First-principles data

diamond (Fd-3m) with N on 1.56% of the C sites (2.8×10²¹ cm⁻³), periodic array of neutral dopants, at the undoped r2SCAN lattice, site symmetry 3m, no spin-orbit coupling by TASK on r²SCAN geometries (remark: not checked against measurements) => share of the conduction band edge on N 5.0 %, spin splitting of the conduction band edge (minority minus majority) -0.258 eV